- half-Heusler NiScSb(110) slab, spin-restricted: r2SCAN+rVV10 VBM depth below vacuum 3.96 eV
- Ga2ZnSe2S2 (P-42m): r2SCAN+rVV10 computed direct band gap 1.91 eV
- SbAsO3 (Cc): r2SCAN+rVV10 density 4.83 g/cm³, ΔE vs. competing phases 21 meV per atom, E_coh 4.25 eV per atom
- CuBiS2 (C2/m): r2SCAN+D4 density 6.40 g/cm³, ΔE vs. competing phases 28 meV per atom; vs lab value: CuBiS2 (emplectite, Pnma): density = 6.429 g/cm³ (calculated from X-ray cell)
- AcP (Fm-3m): r2SCAN+rVV10 total magnetic moment per atom 0.00 μB/atom
- CaAl2ThO6 (Pmn21): DFT-r2SCAN density 6.69 g/cm³, ΔE vs. competing phases 28 meV per atom, E_coh 6.78 eV per atom
- AgCu7(111) slab (Pmmm): DFT-r2SCAN workfunction 4.53 eV
- Al3CdLiAs4 (P-43m): DD-r2SCANH with spin-orbit coupling computed E_g 2.11 eV
- Ni10Co2Hf5 (Imm2): DFT-r2SCAN site magnetic moment (max.) 1.33 μ_B, J_s 0.13 T, absolute DOS spin polarization at E_F 24 %, magnetic energy difference ΔE = E_other − E_FM (lowest-energy other order) 9 meV per magnetic atom
- Ru4Nd3Ge13 (Pm-3n): DFT-r2SCAN shear modulus G 59 GPa, E 152 GPa
- GaBeSiN3 (Pna21): DFT-HSE06 computed E_g 5.69 eV
- SrB2S4 (Cccm): DFT-r2SCAN total magnetic moment per atom 0.00 μB/atom
- Bi3SbS6 (P21/m): r2SCAN+D4 E_b (hydrogenic donor) 0.4 meV, effective Bohr radius of a hydrogenic donor 152.3 Å, static dielectric constant for point-charge screening 110.2
- Ga4Zn3Ge3N10 (P1): DFT-HSE06 computed direct band gap 3.16 eV, computed energy gap including spin-orbit interaction 3.15 eV, density 6.09 g/cm³, ΔE vs. competing phases 5 meV per atom
- Ti4MoN4 (I4/m): DFT-r2SCAN incompressibility 274 GPa
- NbKN2 (Pna21): DFT-r2SCAN atomic volume 18.5 A^3/atom
- MgZnSi2O6 (R3): TASK computed direct–fundamental bandgap difference (TASK) 0.13 eV
- Tl2TaHf3B6 (P3m1): DFT-r2SCAN computed E_g 0.00 eV
- Sn2InS4 (Cmmm): DFT-r2SCAN atomic volume 24.2 A^3/atom
- GeTeO5 (P21/c): r2SCAN+rVV10 incompressibility 158 GPa
- SnZrO3 (P21/c): DFT-HSE06 total magnetic moment per atom 0.00 μB/atom
- LaSrSbSe4 (Pnma): r2SCAN+rVV10 total magnetic moment per atom 0.00 μB/atom
- WTiO4 (P21/c): DFT-HSE06 computed direct band gap 0.75 eV
- Au4Pt10W (C2/m): DFT-r2SCAN density 20.43 g/cm³, ΔE vs. competing phases 61 meV per atom, E_coh 5.29 eV per atom, DOS at E_F 0.73 per eV per atom